DFT results

We ran r²SCAN+U on Mn2VO5 (space group No. 15) and found that its largest spin magnetic moment in an atom-centered sphere is 4.11 Bohr magnetons, its mean spin splitting ⟨ΔE_s⟩ of the filled bands (topmost 1 eV) is 0.080 eV, its mean spin-splitting energy over the first 1 eV of the unoccupied bands is 0.091 eV and its energy change from the most favourable altermagnetic order to the most favourable competing order is 3.4 meV per magnetic atom.
When FeAl2I8 (space group No. 12) is calculated with r²SCAN+U+rVV10, the largest spin magnetic moment in an atom-centered sphere is 3.66 Bohr magnetons.
When Mg2MnO3 (space group No. 71) is calculated with r²SCAN+U, the largest spin magnetic moment in an atom-centered sphere is 4.18 Bohr magnetons.
When Cu2CoTi3(PO4)6 (space group P1) is calculated with r²SCAN+U, the largest spin magnetic moment in an atom-centered sphere is 2.61 Bohr magnetons.